Simulation summary

Formula & Space group & Case & Functional & Remark & Result \\
\hline
I2 stacking fault on (0001) in a random wurtzite Ga0.917Sc0.083N alloy & - & unsegregated & DFT-r2SCAN & this method missed its lab check & fault energy γ 91.2 mJ/m² \\
intrinsic stacking fault lying in the (111) plane of random substitutional fcc Cu0.5Au0.5 & - & unsegregated & PBEsol on r2SCAN geometries & the same calculation in r2SCAN missed its lab check & fault energy γ 50.9 mJ/m² \\
CoAl (cobalt aluminide) & Pm-3m & (110) APB, displacement 1/2[1-11], after in-plane sliding from the ideal geometry, 3% out-of-plane tensile strain, constant-stress work term included & PBEsol on r2SCAN geometries & the same calculation in r2SCAN missed its lab check & planar fault energy 886 mJ/m² \\
WSi2 (tungsten disilicide) & I4/mmm & (110)-plane stacking fault, displacement 1/4[1-11], 3% out-of-plane compression, constant-stress work term included & RPBE on r2SCAN geometries & the same calculation in r2SCAN missed its lab check & planar fault energy 347 mJ/m² \\
GaN (gallium nitride) & P63mc & (0001) intrinsic stacking fault with ...ABABCBCB... stacking, in-plane biaxial strain of −2% (negative = compressive) & HSE06 on r2SCAN geometries & not checked against measurements & planar fault energy 29.4 mJ/m² \\
CdTe & F-43m & coherent twin boundary on (111), a rotation twin & LDA on r2SCAN geometries & not checked against measurements & planar fault energy 7.1 mJ/m² \\
GaP (gallium phosphide) & F-43m & (110) APB, after lateral rigid-body translation from the ideal structure, 2% in-plane biaxial tensile strain & LDA on r2SCAN geometries & not checked against measurements & planar fault energy 474 mJ/m² \\
BeO & P63mc & I3 (T2) stacking fault on (0001) & HSE06 on r2SCAN geometries & not checked against measurements & planar fault energy 84.7 mJ/m² \\
ZnS & F-43m & inclusion of four hexagonally stacked layers on (111), both faces together & LDA on r2SCAN geometries & not checked against measurements & planar fault energy 33.7 mJ/m² \\
NiAl & Pm-3m & antiphase boundary on (112), with a shift of 1/2[11-1] & DFT-r2SCAN & this method missed its lab check & planar fault energy 826 mJ/m² \\
CdS & P63mc & I2 stacking fault on (0001), under 2% tensile biaxial strain in the plane & HSE06 on r2SCAN geometries & not checked against measurements & planar fault energy 18.3 mJ/m² \\
SiC (silicon carbide) & F-43m & (111) intrinsic stacking fault, 3% out-of-plane tensile strain, with work against the resulting constant stress counted in the energy & DFT-r2SCAN & not checked against measurements & planar fault energy -9.5 mJ/m² \\
Ti & P63/mmc & I1 stacking fault on (0001), under 2% compressive biaxial strain in the plane & RPBE on r2SCAN geometries & not checked against measurements & planar fault energy 156 mJ/m² \\
BAs & F-43m & coherent twin boundary on (111), a rotation twin, under 3% compressive strain along the plane's normal, counting the work against that constant stress & HSE06 on r2SCAN geometries & not checked against measurements & planar fault energy 40.8 mJ/m² \\
ZnO & P63mc & I3 (T2) stacking fault on (0001) & PBEsol on r2SCAN geometries & not checked against measurements & planar fault energy 53.3 mJ/m² \\
Pd & Fm-3m & coherent twin boundary on (111), under 2% tensile biaxial strain in the plane & RPBE on r2SCAN geometries & not checked against measurements & planar fault energy 68.9 mJ/m² \\
Ag (silver) & Fm-3m & coherent (111) twin boundary, 3% out-of-plane tensile strain, with work against the resulting constant stress counted in the energy & PBEsol on r2SCAN geometries & not checked against measurements & planar fault energy 8.8 mJ/m² \\
AlN (aluminum nitride) & F-43m & (111) nanotwin three interplanar spacings thick, for the two interfaces together & PBEsol on r2SCAN geometries & not checked against measurements & planar fault energy -155 mJ/m² \\
Ru (ruthenium) & P63/mmc & (0001) intrinsic stacking fault with ...ABABCBCB... stacking & DFT-r2SCAN & not checked against measurements & planar fault energy 353 mJ/m²; unrelaxed fault energy 404 mJ/m² \\
AlSb (aluminum antimonide) & F-43m & (111) intrinsic stacking fault, ε∥ = +2% (biaxial, in-plane, tension positive) & DFT-r2SCAN & not checked against measurements & planar fault energy 40.6 mJ/m² \\
Al3Sc & Pm-3m & coherent twin boundary on (111), under 2% tensile biaxial strain in the plane & LDA on r2SCAN geometries & not checked against measurements & planar fault energy 56.4 mJ/m² \\
BN (boron nitride) & F-43m & (110) antiphase domain boundary with a lateral shift, translated along the interface relative to the ideal geometry & HSE06 on r2SCAN geometries & not checked against measurements & planar fault energy 2969 mJ/m² \\
intrinsic stacking fault on (111) in a random diamond-cubic Si0.5Ge0.5 alloy & - & unsegregated & HSE06 on r2SCAN geometries & the same calculation in r2SCAN missed its lab check & fault energy γ 56.5 mJ/m² \\
PbS & Fm-3m & coherent twin boundary through the cations on (111) & LDA on r2SCAN geometries & not checked against measurements & planar fault energy 192 mJ/m² \\